{"compound": "B_i in amorphous Ti35Al15N50", "system": "seeded in the largest open-volume sites and relaxed, site-averaged", "method": "r²SCAN", "remark": "a learned potential made the glass", "Bader charge of B at its equilibrium site [e]": 0.85, "B Bader volume at the local minimum [Å^3]": 7.3, "local magnetic moment of B in the relaxed position [Bohr magnetons]": 0, "nearest-neighbor distance of B in the relaxed structure [Å]": 1.55}
{"compound": "B_i in amorphous TaB2", "system": "seeded in the largest open-volume sites and relaxed, site-averaged", "method": "r²SCAN", "remark": "a learned potential made the glass", "net Bader charge on B at the saddle point of the lowest-barrier jump [e]": -0.43, "Bader atomic volume of B at the saddle point of the lowest-barrier jump [Å^3]": 8.2, "magnetic moment on B at the transition state for the lowest-energy-barrier hop [Bohr magnetons]": 0, "d_min(B–X), X = any atom, at the lowest-energy-barrier saddle point [Å]": 1.67}
{"compound": "niobium metal", "space_group": "Im-3m, cubic", "system": "interstitial B atom (B_i), B at its preferred site, with 6 Nb in its coordination shell", "method": "r²SCAN", "Bader charge on B [e]": -1.54, "volume of the B atom's Bader basin [Å^3]": 11.3}
{"compound": "cobalt disilicide", "space_group": "Fm-3m, cubic", "system": "interstitial B (B_i) diffusion, kick-out geometry at rest (B replaces Co, which is ejected), at the highest saddle point of 3D diffusion, nearest neighbours 2 Co + 3 Si, Si host atoms relaxed off their sites", "method": "r²SCAN", "Bader charge on B [e]": -1.06, "volume of the B atom's Bader basin [Å^3]": 11.0}